Q: What does HISS give for Cl on O's site in amorphous In-Zn oxide (In:Zn = 1:3) (at an O site originally bonded to Zn at 1.98 Å, Zn at 2.03 Å, Zn at 2.04 Å, In at 2.06 Å) (remark: a learned potential made the glass; not checked against measurements; one site in one model)?
A: The Fermi level, counted upwards from the conduction band minimum, at which the ion takes two electrons and parts into a neutral O vacancy and a distant ion (charge +1) is 0.23 eV.

Q: What does DD-PBE0 give for F_O in amorphous In-Ga-Zn-O (In:Ga:Zn = 1:3:2) (at an O site originally bonded to Ga at 1.84 Å, Zn at 1.98 Å, Ga at 2.01 Å, Zn at 2.16 Å) (remark: a learned potential made the glass; not checked against measurements; one site in one model)?
A: The Fermi level, counted upwards from the conduction band minimum, at which the ion takes two electrons and parts into a neutral O vacancy and a distant ion (charge +1) is -0.38 eV.

Q: What does DD-PBE0 give for F_O in amorphous In-Ga-Zn-O (In:Ga:Zn = 2:3:1) (at an O site originally bonded to Ga at 1.86 Å, Ga at 1.87 Å, In at 2.30 Å) (remark: a learned potential made the glass; not checked against measurements; one site in one model; includes a lasting rearrangement of the glass)?
A: The Fermi level, counted upwards from the conduction band minimum, at which the ion takes two electrons and parts into a neutral O vacancy and a distant ion (charge +1) is 0.21 eV.

Q: What does HISS give for Cl on O's site in amorphous In-Ga-Zn oxide (In:Ga:Zn = 1:4:1) (at an O site originally bonded to Ga at 1.85 Å, Ga at 1.90 Å, Ga at 2.13 Å, Zn at 2.20 Å) (remark: a learned potential made the glass; not checked against measurements; one site in one model)?
A: The Fermi level, counted upwards from the conduction band minimum, at which the ion takes two electrons and parts into a neutral O vacancy and a distant ion (charge +1) is -0.27 eV.

Task: estimate the DD-PBE0 result for amorphous indium zinc oxide (2:1 In:Zn) with one O replaced by F (at an O site originally bonded to In at 2.10 Å, In at 2.18 Å, In at 2.26 Å, In at 2.26 Å) (remark: a learned potential made the glass; not checked against measurements; one site in one model).
Answer: Fermi level, counted upwards from the conduction band minimum, at which the ion takes two electrons and parts into a neutral O vacancy and a distant ion (charge +1) 0.54 eV

Task: estimate the HISS result for Cl_O in a-InGaZnO4 (at an O site originally bonded to Zn at 1.96 Å, In at 2.03 Å, In at 2.08 Å) (remark: a learned potential made the glass; not checked against measurements; one site in one model).
Answer: Fermi level, counted upwards from the conduction band minimum, at which the ion takes two electrons and parts into a neutral O vacancy and a distant ion (charge +1) -0.09 eV

Q: What does HSE06 (relaxed in HSE06) give for amorphous indium gallium oxide (1:2 In:Ga) with one O replaced by F (at an O site originally bonded to Ga at 1.88 Å, Ga at 1.91 Å, Ga at 1.95 Å) (remark: a learned potential made the glass; not checked against measurements; one site in one model)?
A: The Fermi level, counted upwards from the conduction band minimum, at which the ion takes two electrons and parts into a neutral O vacancy and a distant ion (charge +1) is 0.68 eV.

Q: What does DFT-r2SCAN give for amorphous gallium zinc oxide (1:5 Ga:Zn) with one O replaced by F (at an O site originally bonded to Zn at 1.88 Å, Zn at 1.90 Å, Ga at 1.98 Å) (remark: a learned potential made the glass; not checked against measurements; one site in one model)?
A: The Fermi level, counted upwards from the conduction band minimum, at which the ion takes two electrons and parts into a neutral O vacancy and a distant ion (charge +1) is 0.61 eV.

Q: What does DD-PBE0 give for F_O in amorphous In-Ga-Zn-O (In:Ga:Zn = 3:1:1) (at an O site originally bonded to In at 2.03 Å, In at 2.06 Å, In at 2.09 Å) (remark: a learned potential made the glass; not checked against measurements; one site in one model)?
A: The Fermi level, counted upwards from the conduction band minimum, at which the ion takes two electrons and parts into a neutral O vacancy and a distant ion (charge +1) is 0.39 eV.

Q: What does DD-PBE0 give for F_O in amorphous In-Ga-Zn-O (In:Ga:Zn = 2:1:2) (at an O site originally bonded to Ga at 1.80 Å, Zn at 1.96 Å, In at 2.10 Å) (remark: a learned potential made the glass; not checked against measurements; one site in one model)?
A: The Fermi level, counted upwards from the conduction band minimum, at which the ion takes two electrons and parts into a neutral O vacancy and a distant ion (charge +1) is -0.08 eV.

Task: estimate the HSE06 (relaxed in HSE06) result for F on O's site in amorphous In-Ga oxide (In:Ga = 1:5) (at an O site originally bonded to Ga at 1.83 Å, Ga at 1.95 Å, Ga at 1.95 Å) (remark: a learned potential made the glass; not checked against measurements; one site in one model).
Answer: Fermi level, counted upwards from the conduction band minimum, at which the ion takes two electrons and parts into a neutral O vacancy and a distant ion (charge +1) 0.74 eV